Calculated properties

Calculations on the band of the Si-O stretch of OH bonded to Si (the lower in wavenumber of 2 such; one mode per cell) at the reacting site after the step Zn-O-H* + HfCl4 → Zn-O-HfCl3* + HCl (earlier: ZnMe2 binds at O-H and loses Me as CH4, then H2O replaces the grafted group's Me with OH, releasing CH4) on hydroxylated α-cristobalite SiO2(101) (single silanols, 4.9 OH/nm²) (cell area 1.6 nm²) with GGA-PBEsol (remark: the product may have lower forms) yield a mean bond distance of the stretching bonds of 1.652 angstrom.